With LAK, we obtain for rhombohedral SrCaIrRh3 [R3m, rhombohedral] a density of states within about 0.2 eV of the Fermi level of 0.914 states/eV per atom.

Calculations on C10H22MnN4O16P4 [P-1] (at 7.5 GPa) with vdW-DF-C09 (remark: doubtful) yield a hole mass (harmonic mean over directions) of 8.117 m_e.

Calculations on orthorhombic CaMn2O5 [Pmmn, orthorhombic] with PBEsol (remark: not the ground state) yield a density of states within about 0.4 eV of the Fermi level of 0.219 states/eV per atom, a spin polarisation near the Fermi level of 72.64 % and a largest spin moment on one atom of 2.600 μB.

With AM05, we obtain for tetragonal ScSbS [P4/nmm, tetragonal] (+4.5% uniaxial strain along [001]) a density of states within about 0.2 eV of the Fermi level of 0.141 states/eV per atom.

With r²SCAN, we obtain for body-centered tetragonal NbO2 [I41/a, tetragonal] (+2.4% shear strain between [001] and [110]) an energy relative to the unstrained cell of 1.939 meV/atom and a shear stress of 2.207 GPa.

Calculations on Mn6Te5S [R3] (+1.6% uniaxial strain along [11-20], other dimensions held) with HISS yield a calculated band gap of 1.97 eV.

With GW (G0W0@HSE06), we obtain for orthorhombic CO [Pnma, orthorhombic] (at 0.5 GPa) (remark: doubtful: the result may owe much to the strain of another method's geometry) a median energy of the optical transitions of 17.25 eV.

Calculations on 4Hb-TaSe2 [P63/mmc] with r2SCAN+D3(BJ) yield a density of states within about 0.4 eV of the Fermi level of 0.531 states/eV per atom.

Calculations on tetragonal Ni12AlP3 [P4/mmm, tetragonal] (+1.6% biaxial strain in the (100) plane, other dimensions held) with HSE06 yield a density of states within about 0.4 eV of the Fermi level of 0.420 states/eV per atom, an energy relative to the unstrained cell of 7.763 meV/atom and a mean in-plane stress, positive in tension of 7.134 GPa.

Calculations on orthorhombic PtPd3Ni2Si3 [Amm2, orthorhombic] (+1.5% biaxial strain in the (001) plane, other dimensions held) with r²SCAN yield a density of states within about 0.2 eV of the Fermi level of 0.241 states/eV per atom, an energy relative to the unstrained cell of 7.355 meV/atom and a mean in-plane stress, positive in tension of 5.863 GPa.

With LDA, we obtain for CdPtF6 [P-31c] (remark: doubtful: it includes the strain energy of another functional's geometry) a formation energy of -1.87 eV per atom.

With mBJ, we obtain for trigonal SiC [P3m1, trigonal] (+2% uniaxial strain along [1-100], other dimensions held) a hole mass (harmonic mean over directions) of 0.564 m_e and a median energy of the optical transitions of 8.288 eV. As measured, unstrained SiC (α, hexagonal, P63mc) has a hole mass of 1 m_e.

Calculations on Ta5Pd2 [I4/mmm] (+2.4% uniaxial strain along [100]) with MS1 yield a density of states within about 0.2 eV of the Fermi level of 0.853 states/eV per atom.

With HSE06, we obtain for monoclinic La4PTe2S [P2/m, monoclinic] a lowest optical phonon at the zone centre (negative if imaginary) of 69.65 cm⁻¹.

With CHGNet 0.3.0 (machine-learned potential), we obtain for cubic LaAlF6 [Fm-3m, cubic] (+1% uniaxial strain along [110]) an energy relative to the unstrained cell of 0.072 meV/atom and a uniaxial stress, positive in tension of 0.152 GPa.

Calculations on tetragonal FeCo2Pd [P4/mmm, tetragonal] with PBEsol+SOC yield a net magnetic moment of 1.60 μB per atom.